Simulation summary

tetragonal Mg8Sb (I4/mmm, tetragonal) / r2SCAN / plasma frequency 6.12 eV / rms Fermi velocity 9.10 ×10⁵ m/s / resistivity times mean free path 12.8 ×10⁻¹⁶ Ω m² / lowest plasma frequency 5.89 eV / highest plasma frequency 6.56 eV / resistivity times mean free path along best axis 11.0 ×10⁻¹⁶ Ω m²
MgSc3Hf2N6 (C2/m) / r2SCAN / plasma frequency 4.11 eV / rms Fermi velocity 7.52 ×10⁵ m/s / resistivity times mean free path 22.7 ×10⁻¹⁶ Ω m² / lowest plasma frequency 3.24 eV / highest plasma frequency 4.55 eV / resistivity times mean free path along best axis 18.9 ×10⁻¹⁶ Ω m²
tetragonal ScCoRh2B (P4/mmm, tetragonal) / r2SCAN / plasma frequency 2.64 eV / rms Fermi velocity 3.51 ×10⁵ m/s / resistivity times mean free path 26.4 ×10⁻¹⁶ Ω m² / lowest plasma frequency 2.37 eV / highest plasma frequency 3.11 eV / resistivity times mean free path along best axis 18.4 ×10⁻¹⁶ Ω m²
trigonal HfZr2C3 (P-3m1, trigonal) / r2SCAN / plasma frequency 3.37 eV / rms Fermi velocity 6.69 ×10⁵ m/s / resistivity times mean free path 30.8 ×10⁻¹⁶ Ω m² / lowest plasma frequency 3.34 eV / highest plasma frequency 3.38 eV / resistivity times mean free path along best axis 30.5 ×10⁻¹⁶ Ω m²
Rh6PdPt2 (P42/mnm) / r2SCAN / plasma frequency 5.97 eV / rms Fermi velocity 3.50 ×10⁵ m/s / resistivity times mean free path 5.31 ×10⁻¹⁶ Ω m² / lowest plasma frequency 5.93 eV / highest plasma frequency 6.05 eV / resistivity times mean free path along best axis 5.16 ×10⁻¹⁶ Ω m²
hexagonal GdAg2Zn3 (P6/mmm, hexagonal) / r2SCAN / plasma frequency 4.58 eV / rms Fermi velocity 5.76 ×10⁵ m/s / resistivity times mean free path 14.9 ×10⁻¹⁶ Ω m² / lowest plasma frequency 4.57 eV / highest plasma frequency 4.62 eV / resistivity times mean free path along best axis 14.2 ×10⁻¹⁶ Ω m²
orthorhombic BaSr2Ca (Pmmm, orthorhombic) / r2SCAN / plasma frequency 1.63 eV / rms Fermi velocity 2.83 ×10⁵ m/s / resistivity times mean free path 58.0 ×10⁻¹⁶ Ω m² / lowest plasma frequency 1.56 eV / highest plasma frequency 1.72 eV / resistivity times mean free path along best axis 53.9 ×10⁻¹⁶ Ω m²
hexagonal TaWSe4 (P-6m2, hexagonal) / r²SCAN+rVV10 / plasma frequency 1.73 eV / rms Fermi velocity 3.12 ×10⁵ m/s / resistivity times mean free path 52.5 ×10⁻¹⁶ Ω m² / lowest plasma frequency 0.62 eV / highest plasma frequency 2.07 eV / resistivity times mean free path along best axis 36.7 ×10⁻¹⁶ Ω m²